Computed values

Task: estimate the DFT (r2SCAN) result for ordered Sc$_{0.2}$Al$_{0.8}$N [#87] (remark: without LO-TO splitting).
Answer: highest-frequency Γ mode without LO–TO splitting 747 cm⁻¹